Formula	Space group	Case	Method	Result
BaO$_{6}$SrTa$_{2}$	P4/mmm	-	PBE	lattice constant a 4.100 Å; lattice constant c 8.177 Å
B2 AlSc	-	substitutional titanium on the scandium site, substitution level 1/16	r2SCAN	substitution energy 0.61 eV